First-principles data

crystal, case, theory, remark, result
Br-covered Si(111), "reaction H(g) + Br* → HBr(g) (abstraction by a radical) at a surface Si atom, 1.15 nm² cell", RPBE//r²SCAN+rVV10, not checked against measurements, "adsorption energy before reaction (negative if bound) -0.34 eV; reaction energy (from the separated reactants to the separated products) -1.00 eV; reaction energy (from the separated reactants to the adsorbed products, before desorption) -0.82 eV; desorption energy of the gaseous product -0.17 eV"
amorphous SiO2 with 4.1 F per nm², "etch step (*O)SiF3 + HF(g) → *OH + SiF4(g) (HF breaking the last Si-O back bond; once the site has reacted with 1 HF), at the Si that starts bonded to F at 1.56, F at 1.57, F at 1.57 and O at 1.61 Å, whose 1.61 Å bond breaks, 1.45 nm² cell", RPBE//r²SCAN+rVV10, "not checked against measurements; one patch of a glass that a learned potential made; one site of one small amorphous model; the surface is metastable, as it has a lower form", "adsorption energy before reaction (negative if bound) -0.03 eV; reaction energy (from the separated reactants to the separated products) -0.63 eV; reaction energy (from the separated reactants to the adsorbed products, before desorption) -0.21 eV; desorption energy of the gaseous product -0.41 eV"
Cl-covered Si(001)-2×1, "reaction H(g) + Cl* → HCl(g) (abstraction by a radical) at a surface Ge atom next to Si, 2.36 nm² cell", r²SCAN+rVV10, not checked against measurements, "adsorption energy before reaction (negative if bound) -0.07 eV; reaction energy (from the separated reactants to the separated products) -0.89 eV; reaction energy (from the separated reactants to the adsorbed products, before desorption) -1.02 eV; desorption energy of the gaseous product 0.13 eV"
bare Ge(001)-2×1 surface, "reaction C2H4(g) → C2H4* (addition to dangling bonds; one C atom bonds to each site) at neighbouring atoms of two dimers in one row (bare Ge and bare Ge), 2.56 nm² cell", r²SCAN+rVV10, not checked against measurements, adsorption energy before reaction (negative if bound) -0.74 eV; reaction energy (from the separated reactants to the product) -1.20 eV
"amorphous-phase Al₂O₃, θ(F) = 7.2 nm⁻²", "ligand transfer F* + Si(CH3)4 → CH3* + SiF(CH3)3, which hands CH3 to a top Al atom (originally bonded to 2 O and 2 F), 1.11 nm² cell", ωB97M-V//r²SCAN+rVV10, "not checked against measurements; one patch of a glass that a learned potential made; the surface is metastable, as it has a lower form", "adsorption energy before reaction (negative if bound) -0.55 eV; reaction energy (from the separated reactants to the adsorbed products, before desorption) -0.14 eV; reaction energy (from the separated reactants to the separated products, in the surface's lowest form found) 0.17 eV"
(0001) surface of β-Si₃N₄ terminated by NH₂ (6.0 nm⁻²) and NH (6.0 nm⁻²), "etch step (*N)2(*NH)Si(OCH3) + HF(g) → (*N)2SiF(OCH3)···*NH2 (HF adding across the Si-N back bond (to *NH)), 1.50 nm² cell", HSE06-D3(BJ)//r²SCAN+rVV10 with a ωB97M-V cluster correction, not checked against measurements, adsorption energy before reaction (negative if bound) -0.71 eV; reaction energy (from the separated reactants to the product) 0.44 eV
bare amorphous HfO₂ surface, "etch step *Hf + *OH + HBr(g) → *Hf-Br + H2O(g) (HBr turning OH into H2O; once the site has reacted with 1 HBr), 1.19 nm² cell", HSE06-D3(BJ)//r²SCAN+rVV10, not checked against measurements; one patch of a glass that a learned potential made, "adsorption energy before reaction (negative if bound) -0.75 eV; reaction energy (from the separated reactants to the separated products) 0.69 eV; reaction energy (from the separated reactants to the separated products, at the best site found) 0.17 eV; reaction energy (from the separated reactants to the adsorbed products, before desorption) -0.06 eV"